Compound & Symmetry & Case & Functional & Calculated E$_{gap}$ [eV] \\
\hline
Sr2HgAsSb & Cmc21 & (100) surface, 6.9 Å film & HSE06 hybrid DFT & 1.45 \\
Zr$_4$TiZn & Cmmm, orthorhombic & - & PBEsol+DMFT & 0.00 \\
Pd$_2$Au$_8$Ag & C2/m, monoclinic & - & HSE06 hybrid DFT & 0.00 \\
Ba3Pb5 & Cmcm & (100) surface, 11.1 Å film & r2SCAN meta-GGA & 0.00 \\